DFT results

rMS-RPBEl run on Ag3Cu2 intermetallic in P4mm, Cu-site Pt (Pt_Cu) (site 4 of 4), 1 in 16 (remark: doubtful: it includes the strain energy of another functional's geometry) finished: substitution energy = -0.6 eV
DFT-HSE06 run on iridium gold telluride Ir2AuTe4 in Fd-3m, neutral Te vacancy (V_Te), 56-atom cell, from the pure elements (remark: doubtful: it includes the strain energy of another functional's geometry) finished: formation energy = 2.8 eV
r2SCAN+rVV10 run on ordered W0.5Mo0.5S0.5Se1.5, W-site In (In_W) in a sheet, 1 in 6 (remark: doubtful) finished: ionisation energy = 5.5 eV
rVV10 run on NbW3S6Se2 in P-6m2, neutral Se antisite on the S site (Se_S) (site 1 of 3), 36-atom cell finished: mean density of states in a window of roughly ±0.4 eV centred on E_F = 0.238 states/eV per atom
DFT-r2SCAN run on ScBi2S4Br in C2/m, neutral Bi vacancy (V_Bi), 48-atom cell finished: total spin magnetic moment of the cell = 1 μB
DFT-PBEsol run on Np4SO3 in Pm-3m, S-site Se (Se_S), 1 in 4 (remark: doubtful) finished: mean density of states in a window of roughly ±0.4 eV centred on E_F = 2.118 states/eV per atom, spin polarisation of the electronic states near the Fermi level = 74.36 %
DFT-PBEsol run on zinc gallium oxide Zn3GaO4 in I-42m, Ga-site Al (Al_Ga), 1 in 4 finished: mean density of states in a window of roughly ±0.4 eV centred on E_F = 0.105 states/eV per atom
HISS run on tantalum boride Ta3B4 in Immm, Ta-site Ru (Ru_Ta) (7-fold site), 1 in 15 finished: mean density of states in a window of roughly ±0.4 eV centred on E_F = 0.231 states/eV per atom